Computed values

At the optB88-vdW on rev-vdW-DF2 geometries level, an ordered monolayer of the carboxylic acid C19H38O2 (R-COOH → RCOO* + H*, R = octadecyl, H* on a surface anion) on pristine (010) surface of β-Ga<sub>2</sub>O<sub>3</sub> (1.46 molecules per square nanometre, with 1 in the computational cell) (remark: this kind of calculation missed its lab check; such changes were mostly too negative) shows a vacuum level shift ΔE<sub>vac</sub> on coating, excluding band bending of -1.28 eV. According to HSE06 on r2SCAN+rVV10 geometries, Ca/Si co-substituted GaN in the layered hexagonal phase, kept flat, with cation-site fractions of 8.33% and 8.33%, respectively (Ga<sub>40</sub>Ca<sub>4</sub>Si<sub>4</sub>N<sub>48</sub> SQS supercell, one configuration, coherent with wurtzite (0001) at +2% biaxial strain) (remark: this method missed its lab check) has a computed band gap (counting any defect levels) of 2.73 eV. At the r2SCAN with a full core hole level, an O atom (neighbours Ga at 1.83 Å (which has 4 O), Zn at 1.89 Å (3 O), Zn at 2.06 Å (4 O); 3.32 Å from the defect) at an O vacancy (charge 0; the missing O was bonded to 2 Ga and 1 Zn; nearest metals Ga at 1.2 Å, Ga at 1.5 Å, Zn at 2.7 Å, Ga at 3.5 Å and Zn at 3.6 Å) in amorphous Ga-Zn-O with Ga:Zn = 2:1 (spectrum broadened by 1 eV, photon energies calibrated using the experimental ZnO peak) (remark: not checked against measurements; a learned potential made the glass; includes a lasting rearrangement of the glass) shows an absolute height of the 1st of 3 peaks in the oxygen K-edge absorption spectrum of 1.12 Mb, an absolute height of the 2nd of 3 peaks in the oxygen K-edge absorption spectrum of 0.92 Mb and an O K-edge XANES peak cross-section (peak 3 of 3) of 0.41 Mb. At the ωB97M-V//r2SCAN+rVV10 level, the CO<sub>2</sub>/monoclinic HfO<sub>2</sub>(001) adsorption system, bare surface (molecularly adsorbed at 0.95 per nm²) (remark: the surface is metastable, as it has a lower form) shows a binding energy to the surface (negative if bound) of -2.34 eV. According to RPBE on r2SCAN+rVV10 geometries, a ferroelectric Pca2_1 ZrO<sub>2</sub>(001) film sandwiched between Pt(111) electrodes under short-circuit conditions (single-domain film of 8 cation layers, sharp interfaces, fcc Pt electrodes strained to the film lattice, P relative to cubic fluorite) (remark: not checked against measurements; the electrode is strained by up to 5.3%; an electrode reconstructed) has an out-of-plane electric field E<sub>film</sub> (negative if opposed to the polarization P) of 2.3 MV/cm. At the DFT (r2SCAN) level, C migration by the vacancy mechanism in α-quartz GeO2 (space group P3121) (path: the lowest for long-range travel along one line, on O's site, paired with a vacancy of O, charge -2) (remark: a rival form or path lies close; not checked against measurements) shows a lowest principal value of the elastic dipole difference, saddle point minus orientation-averaged ground state (positive = expansive) of -7.7 eV, a second-largest eigenvalue of the migration dipole tensor P<sub>sad</sub> − ⟨P<sub>gs</sub>⟩, ground state averaged over its orientations, positive sign for dilation of 4.3 eV and a largest eigenvalue of ΔP<sub>ij</sub> = P<sub>ij</sub>(saddle) − ⟨P<sub>ij</sub>(ground state)⟩ averaged over orientations (positive for lattice expansion) of 9.9 eV. According to DD-PBE0 on HSE06 geometries, a vacancy–Si defect pair (v<sub>Ga</sub>–Si<sub>Ga</sub>) in zinc-blende GaP (space group F-43m, No. 216) (charge 0, spin 1, about Cs symmetry, nucleus: Si with 4 P at 2.23 to 2.30 Å, part of the defect, 4.55 Å from the atom with the most spin) has a net unpaired spin inside the atomic Voronoi polyhedron of -0.001 electrons. At the r2SCAN+rVV10 on rescaled rev-vdW-DF2 geometries level, surface-bound atomic boron on tungsten (110) (boron coverage of 1.8 nm⁻², most stable position) (remark: the same calculation in rev-vdW-DF2 missed its lab check on pure metals) shows a binding energy of B to the surface with respect to gaseous BH<sub>3</sub> minus 3/2 H<sub>2</sub> (negative when exothermic) of -1.25 eV. At the HSE06+D3(BJ)//r2SCAN+rVV10 level, a 6-atom Mg cluster on α-cristobalite SiO2(101) with 4.9 F per nm² (lowest form found, unreacted with the surface) (remark: the same calculation in r2SCAN+rVV10 missed its lab check) shows an energy gain per atom on clustering of isolated adatoms (positive if clustering is favourable) of 0.25 eV, a per-atom atomisation energy of the adsorbed cluster into gas-phase atoms, leaving the clean slab of 0.52 eV and a fragmentation energy into adsorbed clusters of 4 and 2 atoms of 0.54 eV. According to r2SCAN+rVV10, a top Ga atom (originally bonded to 5 F) carrying 3 acnac (the surface has 3 F fewer; acnac = 4-iminopent-2-en-2-olate) on GaF3(01-12) at its fivefold site (2.01 nm² cell) (remark: a state may be metastable) has a q<sub>Bader</sub>(Ga) of 1.92 e, a total Bader charge of the ligands of -1.41 e, a Δz of the Ga atom (positive outward) of 3.03 Å, a shortest bond distance from the Ga atom to the surface of 2.23 Å and a no. of Ga-surface bonds left of 2. According to hybrid DFT (HSE06), a near-interface H_i at the GaN(0001)/pseudomorphic Al<sub>0.5</sub>Ga<sub>0.5</sub>N interface (defect 2.7 Å deep in GaN from interface 1, gallium face (0001) in contact with Al<sub>0.5</sub>Ga<sub>0.5</sub>N, attached to 1 N when its charge is +1 and 3 Ga when it is -1) (remark: one site in one model; a metastable level; its depth differs with its charge; this method missed its lab check) has a (0/-1) charge transition level above the VBM of GaN of 1.99 eV, an E<sub>C</sub> − E<sub>t</sub> (0/-1, GaN) of 1.22 eV, a (0/-1) charge transition level above the VBM of Al<sub>0.5</sub>Ga<sub>0.5</sub>N of 2.40 eV and an E<sub>C</sub> − E<sub>t</sub> (0/-1, Al<sub>0.5</sub>Ga<sub>0.5</sub>N) of 1.75 eV. At the r2SCAN+rVV10 level, the reaction N-Ta(NtBu)(NEt2)2* + NH3 + NH3 → N-Ta(NtBu)(NH2)(NEt2)* + HNEt2 + NH3 (co-reactant's ligand exchange; following N-H* + Ta(NtBu)(NEt2)3 → N-Ta(NtBu)(NEt2)2* + HNEt2; the grafted Ta is bonded to one NH of the surface) on NH<sub>2</sub>/NH-terminated β-Si<sub>3</sub>N<sub>4</sub>(0001) (6.0 and 6.0 nm⁻², respectively) (1.50 nm² supercell) shows a H-N distance at the transition state (a bond that the reaction forms, shorter of two) of 1.15 Å, a H-N distance at the transition state (a bond that the reaction forms, longer of two) of 1.48 Å, a TS bond length of the new Ta-N bond of 2.20 Å, a transition-state N-H bond length, shorter of the two bonds broken of 1.16 Å, a transition-state N-H bond length, longer of the two bonds broken of 1.52 Å and a TS bond length of the scissile Ta-N bond of 2.27 Å. At the r2SCAN+rVV10 level, the band of the bend of CH bonded to two C and Ir (mixed with the C-C stretch of CH bonded to two C and Ir; the highest in wavenumber of 5 such; 2 modes per cell) at the reacting site before the step C5H5* + H* → CpH (earlier: CpH dissociates at a bond to H) on bare Ir(111) (1.0 nm² cell) (remark: such values missed their lab check in r2SCAN+rVV10) shows an intensity-weighted centroid of the harmonic frequencies of 1378 cm-1 and a harmonic freq. (deuterated, H → D) of 1263 cm-1. At the r2SCAN on HSE06 geometries level, a substitutional Ru impurity (Ru<sub>C</sub>) in diamond (C) (charge +1, spin 1/2, about D2d symmetry, nucleus: C with 4 C at 1.53 to 1.55 Å, 3.92 Å from the atom with the most spin, mean of 4 alike) (remark: not a gapped ground state in this method) shows a net unpaired spin inside the atomic Voronoi polyhedron of 0.006 electrons. At the r2SCAN+rVV10 level, the reaction O(surface) + H2S(g) → S(surface) + H2O(g) on initially clean m-WO<sub>3</sub>(001) with substitutional S_O at an areal density of 0.9 nm⁻² (1.08 nm² surface cell) (remark: not checked against measurements) shows an integral reaction energy at this coverage, averaged from zero coverage of 0.11 eV. According to r2SCAN+rVV10, antipolar orthorhombic (Pbca) HfO2 with Nd on 6.25% of the cation sites and compensating vacancies on 1.56% of the O sites (clamped to the polar phase's (111) plane at +2% biaxial strain, in its own lowest orientation, one quasi-random Hf30Nd2O63 cell) has a Nd effective coordination number of 7.1, a mean bond distance of Nd to its bonded neighbours of 2.390 Å, a Hf effective coordination number of 6.6, a mean bond distance of Hf to its bonded neighbours of 2.139 Å, an O effective coordination number of 3.3 and a mean bond distance of O to its bonded neighbours of 2.145 Å. According to r2SCAN on r2SCAN+rVV10 geometries, MoTe<sub>2</sub> (2H polytype, P63/mmc) containing 2.6×10²⁰ As atoms per cm³ on 1% of its Te lattice sites (layered bulk, periodic dopants (q = 0), undoped r2SCAN+rVV10 cell, w/o SOC) (remark: not checked against measurements) has an atom-resolved magnetic moment M(As) of 0.01 Bohr magnetons and a contribution of As's neighbours to the magnetic moment of 0.04 Bohr magnetons. According to rev-vdW-DF2, Sn substituted for one Mo atom 4.6 Å beneath the Mo/Si-terminated tetragonal MoSi<sub>2</sub>(110) surface has a perpendicular height of tin measured from the outermost atoms of the clean surface of -4.25 Å, a Sn offset from the lattice site of 0.31 Å, a closest tin–silicon contact distance of 2.73 Å, a closest tin–molybdenum contact distance of 3.01 Å, a Sn Bader charge of 0.34 e and a maximum displacement of the host atoms of 0.39 Å. At the DFT (r2SCAN) level, a Zr–Al defect pair (Zr<sub>Y</sub>–Al<sub>Y</sub>) in cubic Y<sub>2</sub>O<sub>3</sub> (space group Ia-3, No. 206) (charge +2, C1 symmetry, further mode above the host's phonon bands: the only one, largest on an O with 1 Zr, 2 Y, 1 O and 1 Al as neighbours) shows a harmonic frequency of 665 cm-1. According to DFT (r2SCAN), CdTe (space group F-43m, No. 216) (under uniaxial compression along [111], all other stress components relaxed) has a small-strain Young's modulus of 52 GPa. According to r2SCAN+rVV10, an α-In2Se3-type monolayer of Al2Se2Te (Se-Al-Te-Al-Se from the bottom) (lowest form kept from a search in a 1×2 cell, on the polar form's lattice, space group C2) (remark: not checked against measurements; only roughly relaxed, and may have returned to the polar or another known form) has a size of the electrostatic potential jump across it of 0.00 V and a thickness d (outermost atomic plane to outermost atomic plane) of 6.32 Å. According to LAK on r2SCAN geometries, an O atom (bonded to 3 Ga at 1.81 to 1.97 Å) (the lower in coupling of 2 such) in amorphous In-Ga oxide (In:Ga = 1:2) (defect-free, quenched sample 4) (remark: such values missed their lab check; a learned potential made the glass) has a ¹⁷O C_Q of 4.99 MHz. According to PBEsol on r2SCAN geometries, Ni interstitial migration in Ta (space group P4<sub>2</sub>/mnm, No. 136) (remark: not checked against measurements; a lower path may be missing; activation energies built on it missed their lab check) has a migration barrier E<sub>m</sub> (∥ [001]) of 1.03 eV and an upper limit on the migration energy for diffusion in all three dimensions of 1.06 eV. At the B3LYP-D4/C-PCM level, the first intermediate in the aqueous cleavage of the Si-Si bond of SiH2(NH2)-SiH3 (a cluster model of silicon-rich nitride) by water (3 further explicit waters, in pure water, associative path; at this point: adduct) shows a Si–Si_LG distance (LG: leaving group) of 2.348 Å, a new-bond length d(Si–O) of 1.768 Å and a ∠(new ligand–central atom–leaving group) of 97 °. At the r2SCAN ΔSCF on r2SCAN+rVV10 geometries level, a C atom (bonded to H, 2 C and Zr; one of 5 alike) of intact adsorbed ZrCp(NMe2)3 on adsorbate-free Mo(110) (surface concentration Γ = 0.89 nm⁻²) (remark: not checked against measurements; the hole is probably overscreened in this small cell; a charge-transfer final state, so the main line may lie higher) shows a core-level C 1s binding-energy shift (relative to C bonded to H, 2 C and Zr in gaseous ZrCp(NMe2)3, after adding the adsorbate-free surface's work function) of 0.01 eV. According to LAK on r2SCAN geometries, an O atom (bonded to 2 In and 1 Ga; 2.24 Å from the defect) at an O vacancy holding one H (charge +1; as H on metal; the missing O was bonded to 3 In and 1 Ga; nearest metals In at 2.0 Å, In at 2.1 Å, Ga at 2.1 Å, In at 2.7 Å and Ga at 3.7 Å) in amorphous In-Ga-O with In:Ga = 3:1 (remark: such values missed their lab check; a learned potential made the glass) has a ¹⁷O C_Q of 6.03 MHz. According to RPBE//r2SCAN+rVV10, the removal of one surface atom as Ag(g) on O adsorbed on clean Ag(111), coverage 20.8 nm⁻² (0.86 nm² surface cell) (remark: not checked against measurements; a rebuilt layer, which a real surface needn't reach; an upper bound; the slab may be too thin) has an energy cost of removal at the easiest site found, with any ligands abstracted from the surface of 1.72 eV. At the ωB97M-V/C-PCM//B3LYP-D4 level, the rupture of the Si–Cl bond of the post-halogen-etch silicon model cluster Si(SiH<sub>3</sub>)<sub>3</sub>–Cl by HF(aq) (explicit solvation by 6 further H2O, 1 mol dm⁻³ etchant, by an associative mechanism) (remark: this method missed its lab check; rough, as its top isn't a saddle) shows a free energy of activation ΔG<sub>act</sub> (25 °C, max. rise from reactants or any prior minimum) of 37.6 kJ mol⁻¹ and a decadic logarithm of the Eyring–Polanyi rate per bond in s⁻¹ at 25 °C with etchant at 1 mol dm⁻³ of 6.2. At the DD-r2SCAN level, an Al-on-N antisite (Al<sub>N</sub>) in wurtzite AlN (μ<sub>tot</sub>(q = +4) = 0 μB, μ<sub>tot</sub>(q = +3) = 1 μB) (remark: the same atoms are lower as another defect; one charge is never the lowest (negative U); an unsure charge correction; such values missed their lab check) shows a Franck–Condon shift d<sub>FC</sub> in charge state +4, from the geometry of charge state +3 of 1.53 eV and a Franck–Condon shift d<sub>FC</sub> in charge state +3, from the geometry of charge state +4 of 1.20 eV. At the rev-vdW-DF2 level, PFO adsorbed on the Pt(111) surface shows a minimum adsorbate–surface O–Pt distance of 2.23 Å, a minimum adsorbate–surface P–Pt distance of 2.24 Å, an adsorbate O–P bond length of 1.53 Å and an adsorbate P–F bond length of 1.58 Å. According to hybrid DFT (HSE06), a Se–S defect pair (Se<sub>Si</sub>–S<sub>Si</sub>) in diamond cubic Si (space group Fd-3m, No. 227) (charge +1, spin 1/2, about C3v symmetry, nucleus: Si with 4 Si at 2.35 to 2.36 Å, 4.62 Å from the atom with the most spin, mean of 3 alike) (remark: probably depends on the cell's size; sensitive to the k-mesh) has a net unpaired spin inside the atomic Voronoi polyhedron of 0.006 electrons and an integrated s spin density inside the atomic PAW sphere of 0.001 electrons. At the HISS level, N_O with added H near the a-Al<sub>2</sub>O<sub>3</sub>/a-In<sub>3</sub>GaZn<sub>2</sub>O<sub>8</sub> interface (d<sub>int</sub> = 0.1 Å (in a-In<sub>3</sub>GaZn<sub>2</sub>O<sub>8</sub>, from interface #1)) (remark: one site in one model; includes a wider rearrangement of the stack; an unsure charge correction; its depth differs with its charge; the passivant doesn't stay bonded at the defect; not checked against measurements) shows a passivation energy with respect to molecular H<sub>2</sub> for E<sub>F</sub> at midgap of amorphous In<sub>3</sub>GaZn<sub>2</sub>O<sub>8</sub> (exothermic < 0) of -1.46 eV.